bcc K (110)/cubic NaF (100), lattice match 2 was studied in r2SCAN+rVV10 (remark: this method failed a lab check: work of separation), where its work of separation equals 0.103 J/m².
F-43m CdSe(100) on P42/nmc HgI2(001) was studied in r2SCAN+rVV10, where its work of separation equals 0.328 J/m², its shortest distance across equals 3.31 Å and its interface dipole equals 0.632 eV.
I4/mcm Zr2Si(001) on I-42d AgGaTe2(101) was studied in r2SCAN+rVV10 with HSE06 band edges (remark: this method failed a lab check: a barrier's change between two metals on one substrate), where its electron barrier equals 0.788 eV and its hole barrier equals 0.270 eV.
RhVO4 [I41md] (partner: Au(111)) was studied in r2SCAN meta-GGA, where its work of adhesion to Au(111) by r2SCAN equals 0.33 J/m², its wetting ratio with Au(111) by r2SCAN equals 0.19 and its energy of the interface with Au(111) by r2SCAN equals 1.19 J/m².
Within HSE06+SOC, a Ge/Si0.3125Ge0.6875 heterostructure on Si0.78125Ge0.21875(110) is found to have an electron barrier from the first layer into the second of -0.0699 eV, a hole barrier from the first layer into the second of 0.340 eV, a calculated first layer's gap of 0.410 eV and a calculated second layer's gap of 0.681 eV.
Fe11Co7Al2 [P4/mmm] was studied in r2SCAN meta-GGA, where its net moment equals 2.03 μB/atom.
Within r2SCAN+rVV10 with HSE06 band edges, the orthorhombic perovskite NaMgF3 (001)/cubic CaF2 (110) heterointerface is found to have a valence offset (film less substrate) of -1.24 eV and a conduction offset (film less substrate) of -1.13 eV.
Within r2SCAN meta-GGA, RaAcFe2O5 [P4/mmm] is found to have a largest atomic moment of 3.58 μB, a magnetisation of 0.00 T and a lead of parallel spins over the best other order of -166 meV per magnetic atom.
Within r2SCAN meta-GGA, Er2Ta3Ir15 [P4/mmm, tetragonal] (remark: 4f moments left out) is found to have a net moment of 0.00 μB/atom.
Within r2SCAN+rVV10 with HSE06 band edges, the orthorhombic Sr3GeO (100)/tetragonal LaOF (100) heterointerface is found to have a valence offset (film less substrate) of 4.80 eV and a conduction offset (film less substrate) of -0.937 eV.
Within r2SCAN+rVV10, tetragonal Sn (100)/monoclinic Ga2O3 (100) is found to have a shortest distance across of 3.01 Å and an interface dipole of -0.101 eV.
the trigonal La2O2S (0001)/hexagonal MoS2 (0001) heterointerface was studied in r2SCAN+rVV10 with HSE06 band edges, where its valence offset (film less substrate) equals -0.0792 eV and its conduction offset (film less substrate) equals 2.56 eV.